First-principles data

CF₄ (C2/c), 4 GPa | r2SCAN+D3(BJ) | longest distance from F to its first shell of neighbours 1.321 Å | change in volume -20.24 %
IF₅ (Cmc2₁) | HSE06+D3 | longest distance from F to its first shell of neighbours 1.913 Å
indium fluoride (In₂F₃) (C2/m), +1.5% biaxial strain parallel to (001) | HSE06 | longest distance from F to its first shell of neighbours 2.922 Å | strain normal to the (001) plane -1.820 %
monoclinic ScOF, +2% biaxial strain parallel to (001) | r2SCAN | longest distance from F to its first shell of neighbours 2.270 Å | strain normal to the (001) plane -1.315 %
ZnGaF5 (Immm), +1.5% uniaxial strain along [100] | HSE06 | longest distance from F to its first shell of neighbours 1.892 Å | mean transverse strain -0.329 %
C₄Br₂F₆Te (C2/c), 3 GPa | HSE06+D3 | longest distance from F to its first shell of neighbours 1.336 Å | change in volume -19.00 %
PdO₂F₂ (P1̄) | HSE06+D3 | longest distance from F to its first shell of neighbours 2.115 Å
CF₅NS₂ (P1̄) | HSE06+D3 | longest distance from F to its first shell of neighbours 1.585 Å
ZnAs₂F₁₂ (P1̄) | r2SCAN+D3(BJ) | longest distance from F to its first shell of neighbours 2.035 Å
PNO2F6 (C2/m), -2% biaxial strain in the (001) plane | r2SCAN+D3(BJ) | longest distance from F to its first shell of neighbours 1.620 Å | strain normal to the (001) plane 1.552 %
CBr₃F (Pnma) | r2SCAN+D3(BJ) | longest distance from F to its first shell of neighbours 1.337 Å
Sn₄Se₃SC₄N₄F₄ (Pm), +1.5% biaxial strain parallel to (001) | r2SCAN+rVV10 | longest distance from F to its first shell of neighbours 2.574 Å | strain normal to the (001) plane -2.097 %